Simulation summary

AuSiP (R3m, No. 160) / HSE06 with spin-orbit coupling where it matters, at 300 K / density-of-states mass of the holes in HSE06: 7.11 mₑ
Sc₂VIr₅B₂ (P4/mbm, No. 127) / r2SCAN meta-GGA / density: 13.87 g/cm³ / energy above competing phases: 19 meV/atom / cohesive energy: 6.93 eV/atom / states at Fermi level: 0.24 per eV per atom
CuTiO₃ (P1̄, No. 2) / Boltzmann equation in r²SCAN+U / share of the lattice thermal conductivity that is tunnelling between modes at 300 K by the Boltzmann equation in r2SCAN+U: 6.55 % / mean width of the phonons, as a share of their frequency, at 300 K by the Boltzmann equation in r2SCAN+U: 2.55 %
In₄SnSe₈ (P4̄, No. 81), temperature: 300, grain: 20 / r²SCAN+rVV10 / lattice thermal conductivity along c at 300 K by the Boltzmann equation in r2SCAN: 1.30 W/(m K)
CsPt₂Bi₂ (I4/mmm, No. 139), (105) facet / r²SCAN+rVV10 / surface energy: 0.30 J/m²
Ca₃HgO₄ (Pmmn, No. 59) / HSE06 hybrid DFT / calculated least direct gap: 2.90 eV
SnBi4Po7 (P-3m1) / optB86b-vdW (remark: without spin-orbit coupling) / calculated band gap: 0.00 eV
ZnAlAsS (Pmn2₁, No. 31) / HSE06 hybrid DFT / complexity factor of the electrons in HSE06: 1.2 / electron mass in HSE06, in the lightest direction: 0.24 mₑ / electron mass in HSE06, in the heaviest direction: 0.37 mₑ / least vertical distance from the electrons' band to the next, near its edge, in HSE06: 0.00 eV / assured complexity factor of the electrons in HSE06: 1.1 / assured density-of-states mass of the electrons in HSE06: 0.30 mₑ